{"compound": "TiSi₂ (titanium disilicide)", "space_group": "No. 70", "system": "point defect Nb_Si, Δμi ≤ 0 and vacancy E_f ≥ 0 as the only bounds on the rich limits, no limits from other compounds", "method": "RPBE on r2SCAN geometries", "remark": "not checked against measurements", "heat of solution of bulk niobium at the Ti-rich limit [eV]": 0.64, "heat of solution of bulk niobium at the Si-rich limit [eV]": 1.41}
{"compound": "atomic Cl adsorbed on Rh(111)", "method": "rev-vdW-DF2", "minimum adsorbate–surface Cl–Rh distance [angstrom]": 2.42}
{"compound": "bare Cu(111)", "system": "one impact of a neutral 35 eV Ar atom, incident along the normal, on a line that passes 0.71 Å from Cu at the top and 1.90 Å from Cu at the top, slab at 0 K, at the moment of the greatest force on the projectile", "method": "r2SCAN+rVV10 on r2SCAN geometries", "remark": "not checked against measurements; one trajectory, not a mean", "potential energy relative to the slab at rest and the projectile at infinity [eV]": 18.12}
{"compound": "monolayer H-MoSTe (Te–Mo–S, Te side down) stacked on monolayer WSe₂ in the AbA CbC configuration", "system": "site order bottom to top, uppercase = anion, coherently strained layers", "method": "r2SCAN+rVV10", "remark": "not checked against measurements", "calculated VBM–CBM gap [eV]": 0.93}
{"compound": "the gas-phase oxidative addition Ru(CO)4 + HCl → RuHCl(CO)4", "method": "CCSD(T)//ωB97X-D3(BJ)", "remark": "the same calculation in ωB97M-V missed its lab check on activation energies; part of the path wasn't followed, so the barrier may be higher; its basis overbinds saddles with such heavy atoms, so the barrier is probably too low", "enthalpy of activation at 298 K measured from the separated reactants along the singlet path [kJ/mol]": -14.6}
{"compound": "clean (0001)-oriented α-Al₂O₃ surface", "system": "O atom (in C5HF6O2; bonded to C, and to Al of the surface; one of 2 alike) of reacted hexafluoroacetylacetone (enol) (split into C5HF6O2 (on Al) and H (on O)), adsorbed at an areal density of 0.73/nm²", "method": "r2SCAN ΔSCF on r2SCAN+rVV10 geometries", "remark": "its lab check passed, but had no case like this; other products may be lower", "O 1s CLS in the initial-state approximation, relative to the substrate peak [eV]": 2.93}
{"compound": "SO2 adsorbed on bare Co(0001)", "system": "coverage 1.19 per nm², intact", "method": "vdW-DF2", "shortest S-Co bond length between adsorbate and surface [angstrom]": 2.23}
{"compound": "pristine p(2×2)-reconstructed Si(100) with buckled dimers", "system": "C atom (bonded to H, N and C; one of 2 alike) of intact adsorbed pyridine, adsorbed at an areal density of 0.85/nm²", "method": "r2SCAN on r2SCAN+rVV10 geometries", "remark": "less sure, as electrons probably drifted into a level that the hole pulls down", "Bader charge on C in the core-hole state, including the charge of the hole [e]": -0.76, "screening electrons gained by the adsorbate with the core hole (Bader count, which overstates charge transfer)": 0.57}
{"compound": "wurtzite CoO(0001) with 5.7 bridging OH per nm² (a model of native cobalt oxide)", "system": "tetrakis(dimethylamido)hafnium adsorbed on a full inhibitor layer of acetylacetone (enol) (bound by Hacac + OH* → C5H7O2* + H2O; 2.8 per nm²), less one molecule per cell,, simulation cell cross-section 1.40 nm²", "method": "transition-state theory on r2SCAN+rVV10", "remark": "not checked against measurements; it binds more strongly between the inhibitors; rates may be too high at low temperature; with estimated vibrations", "lg(A/s⁻¹) for desorption of the undissociated molecule, T = 250 °C": 19.1}
{"compound": "scission of chemisorbed SiH₃CH₃ into adsorbed CH₃ and adsorbed SiH₃ on CsCl-type RuSi(110) with Ru/Si termination", "method": "RPBE//rev-vdW-DF2", "remark": "not checked against measurements", "energy of reaction with all species adsorbed separately [eV]": 0.78}
{"compound": "gas-phase ion-pair formation e⁻ + ZnEt2(SMe2) → ZnEt(SMe2)⁺ + C2H5⁻ + e⁻", "method": "ωB97M-V//ωB97X-D3(BJ)", "remark": "not checked against measurements", "0 K thermochemical limit for the reaction [eV]": 8.09}
{"compound": "intermediate in the gas-phase ligand-exchange reaction CuI + AlCl₃ → CuCl + AlCl₂I", "system": "spin singlet, original and newly formed bonds coexisting", "method": "ωB97X-D3(BJ)", "interatomic distance R(Cu-I) for the bond cleaved during the reaction [angstrom]": 2.45, "Mayer bond order for the copper–iodine bond that undergoes cleavage in the reaction": 0.75, "interatomic distance R(Al-Cl) for the bond cleaved during the reaction [angstrom]": 2.25, "Mayer bond order for the aluminum–chlorine bond that undergoes cleavage in the reaction": 0.73, "Cu–Cl separation for the bond created by the reaction [angstrom]": 2.23, "MBO of the Cu–Cl bond that forms in the reaction": 0.57}
{"compound": "wurtzite GaN in which Be replaces 12.5% of the cations and 4.17% of the N sites are left vacant for charge compensation", "system": "cell and ions relaxed to zero stress, single Ga₄₂Be₆N₄₆ SQS cell", "method": "LDA", "remark": "not checked against measurements", "thickness-extensional coupling factor squared, k_t² [%]": 1.7}
{"compound": "interstitial H in non-crystalline Ga-Zn oxide of metal ratio Ga:Zn = 5:1", "system": "Δμ = 0 relative to ½H₂, EF = CBM, sample 2 with 174 atoms", "method": "HSE06", "remark": "a learned potential made the glass; not checked against measurements; includes a lasting rearrangement of the glass", "formation energy at the energetically preferred site for a hydroxyl beside a pair of trapped electrons, net charge -1 [eV]": -0.15}
{"compound": "amorphous InGaZnO4 (cooled at 3 K/ps)", "system": "Zn atom (neighbours O at 1.92, 1.93, 2.06 and 2.18 Å; nearest metal Zn at 2.86 Å; 2.28 Å from the defect) at an O vacancy (charge +2; the missing O was bonded to 1 In, 1 Ga and 2 Zn; nearest metals Zn at 2.1 Å, In at 2.2 Å, Zn at 2.3 Å, Ga at 2.6 Å and Ga at 3.6 Å)", "method": "HSE06 on r2SCAN geometries", "remark": "such values missed their lab check; a learned potential made the glass; includes a lasting rearrangement of the glass; the sign means little, as η is near 1", "⁶⁷Zn NQCC (C_Q) [MHz]": -20.3, "quadrupolar asymmetry parameter ηQ": 0.87}
{"compound": "an adlayer of CN on Si-terminated NiSi2(111)", "system": "1.15 nm² cell", "method": "optB88-vdW//rev-vdW-DF2", "remark": "not checked against measurements", "mean energy of formation per adspecies at a surface density of 0.9 nm⁻², relative to CH₄(g), NH₃(g) and H₂(g) [eV]": 2.41, "mean energy of formation per adspecies at a surface density of 3.5 nm⁻², relative to CH₄(g), NH₃(g) and H₂(g) [eV]": 2.55, "mean energy of formation per adspecies at a surface density of 5.2 nm⁻², relative to CH₄(g), NH₃(g) and H₂(g) [eV]": 2.61, "mean energy of formation per adspecies at a surface density of 7.8 nm⁻², relative to CH₄(g), NH₃(g) and H₂(g) [eV]": 2.68}
{"compound": "non-crystalline In₂O₃", "system": "In atom (bonded to 6 O; 3.76 Å from the defect) at interstitial H (charge -1; as a hydroxyl; nearest metals In at 2.6 Å, In at 2.6 Å, In at 2.8 Å, In at 2.9 Å and In at 3.0 Å)", "method": "r2SCAN", "remark": "not checked against measurements; a learned potential made the glass; it may ionize in a larger cell; metals trap two of the electrons, and in HSE06 such forms are almost never as stable as charge +1; includes a lasting rearrangement of the glass; without the cell's charged background, about 0.2 eV higher per unit of positive charge; with the core hole its sign may differ", "In 1s XPS binding energy shift (initial-state approximation) referenced to the mean of all In sites in the defect-free film [eV]": 0.36, "In 1s binding energy shift in the initial-state approximation, relative to the same atom without the defect [eV]": 0.09}
{"compound": "the gas-phase dissociative ionization e⁻ + Sb(OH)3 → Sb(OH)2 + OH⁺ + 2 e⁻", "method": "PBE0-D3(BJ)//ωB97X-D3(BJ)", "remark": "not checked against measurements", "0 K thermochemical limit for the reaction [eV]": 16.67}
{"compound": "amorphous InGaZnO_x (In/Ga/Zn molar ratio 4/2/3)", "system": "O atom (bonded to 3 In and 1 Ga; 2.65 Å from the defect) at interstitial H (charge +1; as a hydroxyl; nearest metals In at 2.7 Å, Ga at 2.7 Å, In at 2.8 Å, In at 2.8 Å and Ga at 3.2 Å)", "method": "LAK on r2SCAN geometries", "remark": "such values missed their lab check; a learned potential made the glass", "C_Q (e²qQ/h) of ¹⁷O [MHz]": -2.67}
{"compound": "RuCl(CO)₃* + AlH₃Cl* → RuHCl(CO)₃* + AlH₂Cl* on RuAl(100) (Al termination)", "method": "harmonic transition-state theory on r2SCAN+rVV10//rev-vdW-DF2", "remark": "the same calculation in rev-vdW-DF2 missed its lab check on barriers; only an estimate, as no saddle converged", "200 °C forward rate constant per site at unit coverages, log10(k/s⁻¹)": 1.9, "300 °C forward rate constant per site at unit coverages, log10(k/s⁻¹)": 4.2, "400 °C forward rate constant per site at unit coverages, log10(k/s⁻¹)": 5.9, "log10 of the backward rate constant in site⁻¹ s⁻¹ at 300 °C and unit coverages": 9.1}
{"compound": "α-cristobalite SiO₂(101) surface with 4.9 single silanol groups per nm²", "system": "band of the bend of CH bonded to two C and Hf (the 6th highest in wavenumber of 6 such; 3 modes per cell) at the reacting site after the step O-Hf(C5H5)(NMe2)2* → O-HfH(C5H5)(NMe2)* + MeN=CH2 (earlier: HfCp(NMe2)3 binds at O-H and loses NMe2 as HNMe2), supercell cross-section 1.6 nm²", "method": "PBEsol", "remark": "not checked against measurements; the product may have lower forms", "integrated IR absorption intensity per cell, polarised along the surface normal [km/mol]": 92}
{"compound": "gaseous SnMeCl", "system": "name: chloro(methyl)tin", "method": "ωB97M-V//ωB97X-D3(BJ)", "remark": "not checked against measurements", "VIE [eV]": 8.82, "adiabatic ionisation energy [eV]": 8.55, "vertical electron affinity [eV]": 1.01, "adiabatic electron affinity [eV]": 1.17, "anion VDE [eV]": 1.26}
{"compound": "bare (100)-oriented MgO substrate", "system": "etch step CF3I(g) → CF3 (on 2 Mg and 1 O) + I (on 2 Mg) (CF3I breaking its C-I bond), supercell cross-section 1.41 nm²", "method": "transition-state theory on RPBE//r2SCAN+rVV10", "remark": "not checked against measurements; a lower path may exist", "log10(r/s⁻¹) for barrier crossing per vacant site from the gas at 1 Torr and 25 °C": -42.0, "log10(r/s⁻¹) for barrier crossing per vacant site from the gas at 1 Torr and 250 °C": -23.4, "log10(r/s⁻¹) for barrier crossing per vacant site from the gas at 1 Torr and 600 °C": -13.3}
{"compound": "Al₀.₇₅Sc₀.₂₅N (wurtzite), Zr content 6.25% of cation sites, compensating cation vacancies 2.08% of cation sites", "system": "0 GPa, Al₃₂Sc₁₂Zr₃N₄₈ quasirandom supercell, single configuration, one polar domain", "method": "HSE06", "remark": "not checked against measurements", "elastic constant C11 [GPa]": 306, "elastic constant C12 [GPa]": 152, "elastic constant C13 [GPa]": 127, "elastic constant C33 [GPa]": 215, "elastic constant C44 [GPa]": 108}